MgCuSb (space group Pnma), no spin
functional: r2SCAN+rVV10
density: 6.01 g/cm³
cohesive energy: 3.16 eV/atom
states at Fermi level: 0.09 per eV per atom

Ta2RuH (space group I4/mcm)
functional: DFT-r2SCAN
density: 14.49 g/cm³
energy above competing phases: 113 meV/atom
cohesive energy: 6.34 eV/atom
states at Fermi level: 0.67 per eV per atom

Rb3IF2 (space group P-3m1)
functional: r2SCAN+rVV10
density: 4.07 g/cm³
energy above competing phases: 79 meV/atom
cohesive energy: 3.39 eV/atom

Sb4O5 (space group Imm2)
functional: DFT-r2SCAN
density: 5.00 g/cm³
energy above competing phases: 35 meV/atom
cohesive energy: 3.98 eV/atom

ZrTiTe2 (space group P-6m2)
functional: r2SCAN+rVV10
density: 7.27 g/cm³
energy above competing phases: 46 meV/atom
cohesive energy: 4.88 eV/atom
states at Fermi level: 0.17 per eV per atom

chalcopyrite zinc silicon phosphide
functional: r2SCAN+rVV10
density: 3.44 g/cm³
cohesive energy: 3.79 eV/atom
observed: density = 3.35 g/cm³ (chalcopyrite, pycnometric)

Pt2ZrSe6 (space group P-31m)
functional: r2SCAN+rVV10
density: 7.31 g/cm³
energy above competing phases: 97 meV/atom
cohesive energy: 4.55 eV/atom

LaMgGeH (space group P-6m2)
functional: DFT-r2SCAN
density: 5.20 g/cm³
energy above competing phases: 12 meV/atom
cohesive energy: 3.72 eV/atom

tetragonal Rb2KInF6
functional: DFT-r2SCAN
density: 3.90 g/cm³
energy above competing phases: -12 meV/atom
cohesive energy: 4.00 eV/atom

Cu3HgTeI3 (space group C2221)
functional: r2SCAN+rVV10
density: 6.48 g/cm³
energy above competing phases: 42 meV/atom
cohesive energy: 2.66 eV/atom

ScRhCu3Zn (space group R3m)
functional: DFT-r2SCAN
density: 8.29 g/cm³
energy above competing phases: 59 meV/atom
cohesive energy: 4.12 eV/atom
states at Fermi level: 0.71 per eV per atom

B20 NiSi (space group P213)
functional: DFT-r2SCAN
density: 6.48 g/cm³
energy above competing phases: 108 meV/atom
cohesive energy: 5.03 eV/atom
states at Fermi level: 0.30 per eV per atom
observed: NiSi (B31 (MnP type), Pnma): density = 5.86 g/cm³

HfOS (space group P213)
functional: r2SCAN+rVV10
density: 8.29 g/cm³
energy above competing phases: -19 meV/atom
cohesive energy: 7.06 eV/atom

Mg4Ir7As6 (space group Im-3m)
functional: DFT-r2SCAN
density: 11.76 g/cm³
energy above competing phases: 6 meV/atom
cohesive energy: 4.85 eV/atom
states at Fermi level: 0.35 per eV per atom

Ba2Bi2O2S3 (space group C2/m)
functional: DFT-r2SCAN
density: 6.06 g/cm³
energy above competing phases: 4 meV/atom
cohesive energy: 4.29 eV/atom

SrPtCd (space group P-62m)
functional: DFT-r2SCAN
density: 9.03 g/cm³
energy above competing phases: 8 meV/atom
cohesive energy: 3.59 eV/atom
states at Fermi level: 0.29 per eV per atom

W3O6(BO3)2 (space group P31m)
functional: DFT-r2SCAN
density: 5.24 g/cm³
energy above competing phases: 43 meV/atom
cohesive energy: 6.48 eV/atom

BaMo6S8 (space group R-3)
functional: DFT-PBEsol
density: 5.71 g/cm³
states at Fermi level: 0.65 per eV per atom

Zr3TiO8 (space group Pc)
functional: DFT-r2SCAN
density: 5.56 g/cm³
cohesive energy: 7.33 eV/atom

YCo2Ge2 (space group I4/mmm)
functional: DFT-r2SCAN
density: 7.53 g/cm³
states at Fermi level: 0.47 per eV per atom

AsNS2F6 (space group C2/m)
functional: optB86b-vdW
density: 2.81 g/cm³
energy above competing phases: 55 meV/atom
observed: density = 2.66 g/cm³ (monoclinic, single crystal, 293 K, X-ray density, X-ray diffraction)

VMoPt (space group P4/mmm)
functional: DFT-r2SCAN
density: 12.63 g/cm³
energy above competing phases: 304 meV/atom
cohesive energy: 5.48 eV/atom
states at Fermi level: 0.91 per eV per atom

Zr3NiIr2Bi3 (space group Imm2)
functional: DFT-PBEsol
density: 11.61 g/cm³
states at Fermi level: 0.49 per eV per atom

KMgBi (space group P4/nmm)
functional: DFT-r2SCAN
density: 4.50 g/cm³
energy above competing phases: -148 meV/atom
cohesive energy: 2.24 eV/atom

Ba3Si2O4Te3 (space group R3m)
functional: DFT-r2SCAN
density: 4.94 g/cm³
energy above competing phases: 150 meV/atom
cohesive energy: 5.22 eV/atom

H2SeO4 (space group P-4)
functional: r2SCAN+rVV10
density: 2.95 g/cm³
energy above competing phases: 59 meV/atom
cohesive energy: 3.42 eV/atom
observed: H2SeO4 (P212121): density = 2.9508 g/cm³ (288 K)

NaLiAgSn (space group F-43m)
functional: DFT-r2SCAN
density: 5.39 g/cm³
energy above competing phases: 23 meV/atom
cohesive energy: 2.46 eV/atom
states at Fermi level: 0.33 per eV per atom

La2Pt3Ge5 (space group Ibam)
functional: DFT-r2SCAN
density: 10.38 g/cm³
energy above competing phases: -5 meV/atom
cohesive energy: 5.36 eV/atom
states at Fermi level: 0.31 per eV per atom

lithium calcium silicate (Li2CaSiO4) (space group I-42m)
functional: DFT-PBEsol
density: 2.98 g/cm³

MgZn3Ti2O8 (space group Cc)
functional: DFT-r2SCAN
density: 4.93 g/cm³
cohesive energy: 5.29 eV/atom

Rb2NaZn3P3 (space group P-62m)
functional: rev-vdW-DF2
density: 3.63 g/cm³
energy above competing phases: 34 meV/atom

marcasite-type FeSe2 (space group Pnnm)
functional: DFT-r2SCAN
density: 7.19 g/cm³
cohesive energy: 3.54 eV/atom
observed: density = 7.134 g/cm³ (300 K)